| Compound | Symmetry | System | Method | Mean distance to the nearest neighbour [Å] | Mean distance from the Pb site to its 4 nearest neighbours [Å] |
|---|---|---|---|---|---|
| PbSi2 | P3m1 | fixed SnSi2 cell | r2SCAN | 2.455 | 2.713 |